crystal, symmetry, case, theory, remark, result
gaseous Ti(C10H18N2P)3 (C10H18N2P has SMILES CC(C)(C)c1n[n-]c(C(C)(C)C)p1), -, "from the crystal with space group P-1, 2 formula units per primitive cell, an ordered model of a disordered crystal", rev-vdW-DF2, -, dipole moment 0.07 D; mean Ti-N bond length 2.045 Å
surface reaction CH3CHCH2_ads → CH3CHCH_ads + H_ads on C54-type TiSi2(131) terminated by both Si and Ti atoms (axis convention a < b < c), -, -, harmonic transition-state theory on RPBE//rev-vdW-DF2, -, "log10 of the forward rate constant in s⁻¹ (200 °C) 2.8; log10 of the forward rate constant in s⁻¹ (300 °C) 4.6; log10 of the forward rate constant in s⁻¹ (400 °C) 5.9; log10 of the backward rate constant in s⁻¹ (300 °C, per site at unit coverages) 5.2; log10 of the reaction probability per collision from the gas (300 °C) -10.1"
HfO4Zr, Pc, "Al–F defect pair (Al_Zr–F_O), polar orthorhombic phase, Hf and Zr in alternate (001) planes, charge -1, spin 1/2, on the O site with 1 Hf and 2 Zr at a mean 2.11 Å, about C1 symmetry, nucleus: Hf with 7 O at 2.06 to 2.28 Å, 3.57 Å from the atom with the most spin", PBEsol on HSE06 geometries, -, net spin on the atom (in its Voronoi cell) 0.004 electrons
"bare NiSi(010), in the setting Pnma, whose b is the shortest axis", -, "Co atom (bonded to H and 6 C, and to 2 Si of the surface) of intact adsorbed CoCp2, coverage 0.89 per nm²", r2SCAN+rVV10, "the thin slab distorts; the surface is metastable, as it has a lower form; partly dissociated, with a bond stretched by over 18%; a bond of the surface opens", bond length Co-H 1.67 Å; shortest bond length Co-C 2.07 Å; longest bond length Co-C 2.13 Å; shortest bond length Co-Si (to the surface) 2.29 Å; longest bond length Co-Si (to the surface) 2.41 Å; height above the adsorbate-free surface's top heavy atom 1.8 Å